Computed values

Ge11C3 [Cm]
functional: DFT-r2SCAN
average distance from the C site to its 4 nearest neighbors: 2.079 Å

C2Ge3Si7 [#8]
functional: DFT-r2SCAN
average distance from the C site to its 4 nearest neighbors: 2.046 Å

Ge11C [Cm]
functional: DFT-PBE
average distance from the C site to its 4 nearest neighbors: 2.180 Å

CSi3 [C2]
functional: DFT-r2SCAN
average distance from the C site to its 4 nearest neighbors: 1.824 Å